First-principles data

At the PBEsol level, the (110) surface of IrCoAl2 (P4/mmm) (10.3 Å film) shows a density of states N(E) averaged over approximately EF ± 0.2 eV of 0.469 states/eV per atom and a max. atomic spin moment ms of 0.000 μB.
According to PBEsol, the (0001) face of RhAl3 (P63/mmc) (15.5 Å thick film) has an electron work function of 4.0 eV.